1. isolated Be⁰–Fe⁰ atom pair, energies in the center-of-mass system, collision at zero impact parameter, lowest state found: scalar-relativistic CCSD(T) (remark: not checked against measurements) internuclear separation at closest approach for E = 3000 eV 0.1729 Å
2. decomposition of surface-bound SiF3CH3 to SiF2CH3* and F* on Ru/Si-terminated CsCl-type RuSi (110): harmonic transition-state theory on optB88-vdW//rev-vdW-DF2 (remark: the same calculation in rev-vdW-DF2 missed its lab check on barriers) log10 of the forward rate coefficient in s⁻¹ at 200 °C 0.1, log10 of the forward rate coefficient in s⁻¹ at 300 °C 2.1, log10 of the forward rate coefficient in s⁻¹ at 400 °C 3.6, log10 k_b (s⁻¹ per site, unit coverages) at 300 °C 2.0, log10 of the fraction of gas-phase collisions with the surface that lead to reaction at 300 °C -10.3
3. an adlayer of SiF on Si-terminated Mo5Si3(110), 1.01 nm² cell: rev-vdW-DF2 (remark: not checked against measurements; at best metastable in rev-vdW-DF2) E_f/adsorbate (mean) at 10.9 per nm², gas references HF, SiH4 and H2 -1.30 eV, E_f/adsorbate (mean) at 12.9 per nm², gas references HF, SiH4 and H2 -1.14 eV
4. rutile-based superlattice of TiO2 and SiO2 layered parallel to the (101) plane, layer thicknesses of 1 and 3 cation planes, stress-free P21 structure: r2SCAN+rVV10 (remark: not checked against measurements) average bond length d_av of Ti 1.927 Å, d_min of Ti bonds 1.893 Å, effective coordination number of Ti 5.9, maximum displacement of titanium atoms from their ideal sites 0.04 Å, average bond length d_av of Si 1.784 Å, d_min of Si bonds 1.747 Å
5. CCCHO + O → CCCO + OH reaction with all species adsorbed on Cu(111): harmonic transition-state theory on optB88-vdW//rev-vdW-DF2 (remark: the same calculation in rev-vdW-DF2 missed its lab check on barriers) 200 °C forward rate constant per site at unit coverages, log10(k/s⁻¹) 5.3, 300 °C forward rate constant per site at unit coverages, log10(k/s⁻¹) 6.6, 400 °C forward rate constant per site at unit coverages, log10(k/s⁻¹) 7.6, log10 k_b (s⁻¹ per site, unit coverages) at 300 °C 3.4
6. ferroelectric orthorhombic hafnia, H(i), charge 0, spin 1/2, about C1 symmetry, nucleus: O with 1 H at 1.05 Å and 3 Hf at 2.12 to 2.32 Å, 1.05 Å from the atom with the most spin: PBEsol on HSE06 geometries (remark: this charge is never the stable one; the electron may be partly the host's own) isotropic hyperfine interaction with the oxygen-17 nucleus -96.9 MHz, anisotropic ¹⁷O hyperfine coupling constant b (A∥ = a + 2b) -14.7 MHz, ¹⁷O C_Q -5.12 MHz, spin density integrated over the atom's Voronoi cell 0.093 electrons
7. amorphous In-Ga-Zn oxide (In:Ga:Zn = 1:3:6), O atom (bonded to 1 Ga and 3 Zn; 3.15 Å from the defect) at an O vacancy (charge 0; the missing O was bonded to 1 Ga and 3 Zn; nearest metals Zn at 1.5 Å, Ga at 1.5 Å, Zn at 2.0 Å, Zn at 2.3 Å and Zn at 3.4 Å): r²SCAN (remark: such values missed their lab check; a learned potential made the glass) ¹⁷O quadrupole coupling constant (C_Q) -3.15 MHz, electric-field-gradient (EFG) asymmetry η 0.85
8. WC in P-6m2, randomly placed Si atoms on W sites, 11.8 per 100 lattice sites, or 24% of the W sites: r2SCAN on PBEsol geometries (remark: some light atoms bonded to each other) approximate W share of the projected DOS at the Fermi level 79 %, approximate C share of the projected DOS at the Fermi level 19 %, approximate Si share of the projected DOS at the Fermi level 2 %